Within transition-state theory on HSE06-D3(BJ)//r2SCAN+rVV10, H2O adsorbed on a full inhibitor layer of isopropanol (bound by iPrOH + OH* → C3H7O* + H2O; 5.0 per nm²) on OH-terminated amorphous HfO2 (6.7 OH nm⁻²) (1.19 nm² slab cell, gas phase at 10 Pa) (remark: r2SCAN+rVV10 missed its lab check on layers' densities and losses; one patch of a glass that a learned potential made) is found to have a log10 of the equilibrium fractional coverage by the intact molecule, ignoring reactions (250 °C) of -6.1.
The reaction [C2H4S2]H* + MoO2Cl2 → [C2H4S2]MoO2Cl* + HCl at a full inhibitor layer of 1,2-ethanedithiol (bound by ethanedithiol → C2H5S2* + ½ H2; 3.4 per nm²) on clean (100)-oriented TiN surface (1.78 nm² supercell) was studied in optB88-vdW//r2SCAN+rVV10 (remark: not checked against measurements; a higher saddle may lie on the way; an unconfirmed saddle; the reference layer relaxed to a lower form), where its transition-state energy (relative to the separated reactants) equals -1.09 eV and its activation barrier (from the adsorbed state) equals 0.87 eV.
The reaction Ru(tmm)(CO)3 → Ru(tmm)(CO)2* + CO (Ru(tmm)(CO)3 = tricarbonyl(trimethylenemethane)ruthenium) at a full inhibitor layer of (dimethylamino)dimethyl(3,3,3-trifluoropropyl)silane (bound by SiMe2(C2H4CF3)(NMe2) + H* → SiC5H10F3* + C2H7N; 2.1 per nm²), less one molecule per cell, on OH-terminated amorphous SiO2 (4.1 OH nm⁻²) (1.45 nm² slab cell, gas phase at 10 Pa) was studied in transition-state theory on optB88-vdW//r2SCAN+rVV10 (remark: not checked against measurements; one patch of a glass that a learned potential made; the slab has a lower form; with estimated vibrations), where its log10 of the rate constant of the reaction from the adsorbed state in s⁻¹ (250 °C) equals -4.7.